According to r²SCAN+rVV10, Sc3InO6 in R-3 has a heat of formation of -3.35 eV atom⁻¹.
According to DFT-r2SCAN, Cr at infinite dilution in Ti5N2 in C2/c, No. 15 has an enthalpy of solution of Cr of 1.04 eV, an E_sol(Cr) at the solubility limit of 1.04 eV and a lattice volume change per dissolved chromium atom of -3.3 Å^3.
According to DFT-r2SCAN, Li4Sc2O5 in Cmmm, No. 65 has a density of 2.92 g/cm³, a signed distance to the hull of all other phases (positive above) of 30 meV per atom and a cohesive energy of the solid of 5.47 eV atom⁻¹.
At the DFT-HSE06 level, antiperovskite Ti3InN shows a theoretical band gap of 0.00 eV.
At the DFT-PBEsol level, the (211) surface of Ta3Cr3N in Fd-3m (no spin) shows an E_surf of 3.38 J/m².
At the DFT-r2SCAN level, Ni5O8 in R-3m, No. 166 shows a density of 5.33 g/cm³ and a cohesive energy of the solid of 4.56 eV atom⁻¹.
At the optB86b-vdW level, Na2CdSn in P63/mmc, No. 194 shows a net magnetization of 0.00 Bohr magnetons per atom.
According to r²SCAN+rVV10, Er2OsCd in P4/mmm, No. 123 has a G of 41 GPa and an elastic modulus of 106 GPa.
At the DFT-r2SCAN level, Be31CrO32 in Cm shows a heat of formation of -2.88 eV atom⁻¹.
At the the study of doping limits (r²SCAN+rVV10, against HSE06's band edges) level, Mg2HgS3 in Cc, No. 9 shows an n-type doping limit below the conduction band minimum of 0.11 eV and a p-type dopability limit above the valence band edge of 0.49 eV.
According to DFT-r2SCAN, Ho3ZrN4 in Cmmm, No. 65 has a density of 9.82 g/cm³, a signed distance to the hull of all other phases (positive above) of 4 meV per atom and a N(EF) of 0.14 per eV per atom.
According to DFT-r2SCAN, Ir4Zn3Si in Im-3m has a mean energy for a set of vacant lattice sites of 1.39 eV.
According to DFT-HSE06, InAsTe3 in R3m, No. 160 has a theoretical minimum direct band gap of 0.82 eV.
At the DFT-r2SCAN level, SnSi23 in Pm-3n, No. 223 shows a net magnetization of 0.00 Bohr magnetons per atom.
At the the study of a defect (r²SCAN, against HSE06's band edges) level, hydrogen at an interstitial site in CuIn2AsS2 in I-4m2, No. 119 shows a ΔHf of the defect at EF = E_VBM + Eg/2 in its most favorable growth limit of 1.05 eV.
At the r²SCAN+rVV10 level, the Cd3Bi4Sb2(0 2 -1) surface in P-1, No. 2 shows an E_surf of 0.49 J/m².
According to r²SCAN, harmonic, MgB9N in R-3m (element: Mg) has a lowest zone-centre optical mode frequency calculated with r2SCAN (negative if imaginary) of 136 cm^-1, an ω_max(Γ) (r2SCAN, no LO-TO splitting) of 1210 cm^-1, a lowest cell-doubling phonon frequency (r2SCAN, negative if imaginary) of 116 cm^-1, a wavenumber of the largest imaginary mode at the r²SCAN level (written as negative, 0 if absent) of 0 cm^-1, a maximum phonon frequency (r2SCAN) of 1212 cm^-1 and a mean phonon wavenumber at the r²SCAN level of 692 cm^-1.
At the DFT-r2SCAN level, Ti3IrN in Cmcm, No. 63 shows a G of 113 GPa and an elastic modulus of 290 GPa.
At the DFT-r2SCAN level, Ni3CuGa in Pnma, No. 62 shows a G of 76 GPa and an elastic modulus of 203 GPa.
According to DFT-r2SCAN, the (130) surface of Ti3SbN in Cmcm (remark: on (130), with the saddle 0.53 eV below the gas) has a dissociative adsorption barrier of gas-phase H2O (r2SCAN) of 0.00 eV.
At the r²SCAN+rVV10 level, the NbTe16Se7O56(2 2 -1) surface in Cm, No. 8 shows an E_surf of 0.45 J/m².
According to DFT-r2SCAN, the Ba8Pt8Te8SeO47(0 0 1) surface in P1, No. 1 (remark: may be polar) has an E_surf of 1.12 J/m².
According to DFT-HSE06, Rb3AgNb4(PO4)8 in P1, No. 1 has a density of 3.12 g/cm³ and a signed distance to the hull of all other phases (positive above) of 7 meV per atom.
At the r²SCAN+D4 level, GeSiTe3 in P-1, No. 2 shows a G of 7 GPa and an elastic modulus of 18 GPa.
According to r²SCAN, against HSE06's band edges, bismuth-site calcium in Ba2Bi2O5 in P21/c, No. 14 has a donor energy level below the bottom of the conduction band of 2.16 eV, a defect acceptor level above the valence band edge of 0.77 eV and a depth of the deepest CTL from the closest band edge of 0.77 eV.
According to r²SCAN+rVV10, Y3TaN4 in Cmmm has a theoretical band gap of 0.00 eV.
According to G0W0 with spin-orbit coupling, K4HfSe4 in P42/nmc, No. 137 has a theoretical band gap of 4.61 eV.
At the DFT-r2SCAN level, CaGaP in P4/nmm shows a density of 3.33 g/cm³, a signed distance to the hull of all other phases (positive above) of 122 meV per atom, a cohesive energy of the solid of 3.60 eV atom⁻¹ and a N(EF) of 0.19 per eV per atom.
According to DFT-r2SCAN, NiRh3Cd2 in R-3m, No. 166 (remark: −0.80 eV and −0.43 eV on other faces) has an E_ads(H) from r2SCAN of -0.65 eV.
At the DFT-r2SCAN level, Hf4NbC5 in R-3m, No. 166 shows a cell volume per atom of 12.2 Å³ per atom.
According to DFT-r2SCAN, GdCo2B2C in I4/mmm has a cell volume per atom of 10.9 Å³ per atom.
At the the study of adsorption in BEEF-vdW (on RPBE's structures) level, the (11-21) surface of LuAgSn in P-62m shows a BEEF-vdW error estimate for E_ads(O) of 0.41 eV, a BEEF-vdW ensemble standard deviation of the OOH adsorption energy of 0.34 eV and a BEEF-vdW ensemble uncertainty in the adsorption energy difference between O and OOH of 0.23 eV.